Simulation summary

PBE0-D3(BJ)//ωB97X-D3(BJ) gives the gas-phase dissociative ionization e⁻ + Y(iPr)Cl2 → Y(iPr)Cl + Cl⁺ + 2 e⁻ (remark: not checked against measurements) a thermochemical threshold energy at 0 K of 18.27 eV.